DFT results

Q: What does DFT-r2SCAN give for Al₂NiZr (space group Cmcm)?
A: The width of the energy range where the principal components of Re ε differ in sign is 0.00 eV and the mean imaginary dielectric constant ε₂ due to interband transitions at wavelengths of 800 to 2500 nm is 29.

Task: estimate the r2SCAN+rVV10 result for Bi₂La₄AsS (space group Imma).
Answer: interband ε_2 at 0.5 eV 4.9, interband ε_2 at 0.75 eV 2.0, interband ε_2 at 1 eV 2.3, interband ε_2 at 1.25 eV 5.9, interband ε_2 at 1.5 eV 8.1 and interband ε_2 at 2 eV 7.0

Q: What does r2SCAN+rVV10 give for UY₂Tl₃Se₆ (space group C2/m)?
A: The first-neighbor distance r(Y–Se) is 2.87 angstrom, the first-neighbor distance r(U–Se) is 2.93 angstrom and the first-neighbor distance r(Tl–Se) is 3.27 angstrom.

Task: estimate the r2SCAN shifted to the HSE06 gap result for Ba₃P₃N₇ (space group P2/c).
Answer: index of refraction for b-polarized light (589 nm) 2.14, principal index of refraction at λ = 589 nm with vibration direction 3° from c 2.14 and refractive index at 589 nm nearly normal to the bc plane 2.20

Task: estimate the DFT-r2SCAN result for Al₁₂Ru₄U₃ (space group P6₃/mmc).
Answer: 3p orbital population per Al atom (occupied states) 2.0 and occupied Al 3p band center relative to the Fermi level -3.44 eV

Q: What does r2SCAN+rVV10 give for CaRbPSe₄ (space group P2₁/m)?
A: The hole effective mass along [010] is 0.52 mₑ, the c-axis hole mass m_h,c is 4.5 mₑ and the m_h* normal to the bc plane is 6.5 mₑ.

Task: estimate the DFT-r2SCAN result for Ga₄AuIr₃La₂ (space group P-4m2) (remark: metallic, and in good metals electrons carry most of the heat).
Answer: Pugh ratio (K/G) 5.81, longitudinal sound velocity 3.77 km s⁻¹, sound velocity v_T (shear mode) 1.41 km s⁻¹, mean sound speed 1.60 km s⁻¹, Θ_D 178 K and κ_min 0.51 W m⁻¹ K⁻¹

Task: estimate the DFT-r2SCAN result for Na₂Cm₂Ti₃O₁₀ (space group I4/mmm).
Answer: first-neighbor distance r(Ti–O) 1.74 angstrom, first-neighbor distance r(Na–O) 2.27 angstrom and shortest Cm–O bond length 2.50 angstrom

Task: estimate the DFT-HSE06 result for BaAg(SO4)2 (space group C2/m).
Answer: size of the largest magnetic moment inside any silver atomic sphere 0.57 μB

Q: What does DFT-r2SCAN give for Al₂ZnPt₂RhZr₃ (space group Amm2)?
A: The C11 is 179 GPa, the C12 is 144 GPa, the C13 is 145 GPa, the C22 is 231 GPa, the C23 is 121 GPa and the C33 is 233 GPa.

Task: estimate the r2SCAN+rVV10 result for SrAgLiCl₄ (space group Imma).
Answer: calculated E_g^dir 3.67 eV

Q: What does r2SCAN+rVV10 give for C13H16N2O9 (space group P21)?
A: The energy spacing of the two uppermost valence bands is 0.00 eV.

Task: estimate the DFT-r2SCAN result for Rh₂Mg₃ (space group I4/mmm).
Answer: Drude plasma frequency 5.64 eV, square root of the mean-square Fermi velocity 7.36 ×10⁵ m/s, figure of merit ρ_0λ 11.7 ×10⁻¹⁶ Ω m², minimum plasma frequency 5.59 eV, largest intraband plasma frequency 5.75 eV and figure of merit ρλ along the optimal transport axis 11.6 ×10⁻¹⁶ Ω m²

Q: What does DFT-r2SCAN give for Pd₅Ni₂Mo (space group Pbam)?
A: The unscreened Drude plasma energy is 3.34 eV, the minimum unscreened plasma energy over polarizations is 2.56 eV, the first (lowest) plasmon energy is 8.34 eV, the quasi-static Q_LSPR (−ε_1/ε_2) at 633 nm is 0.55, the solar absorptance at zero transmittance is 27 % and the T_lum (film thickness 10 nm) is 12 %.

Task: estimate the DFT-r2SCAN result for Pt₂LuB (space group P6₂22).
Answer: B quadrupolar coupling constant C_Q (absolute value) 1.13 MHz and highest B NQR frequency 0.567 MHz

Task: estimate the DFT-r2SCAN result for RbPuO₅P (space group C2/c).
Answer: c-axis hole mass m_h,c 2.3 mₑ